cubic zirconium nitride (ZrN) (space group Fm-3m), substitutional Cr on the Zr site
functional: RPBE on r²SCAN geometries
remark: not checked against measurements
heat of solution of chromium (references: bulk Cr and bulk Zr): 3.16 eV

single Ti interstitial in amorphous SiOₓ, x = 1.5, q = 0, average of the lowest-energy sites of the cells
functional: DD-PBE0 on r²SCAN geometries
remark: not checked against measurements; the glass is a bond-switching model; the glass settled further in some cells
solution energy relative to a free Ti atom: -2.24 eV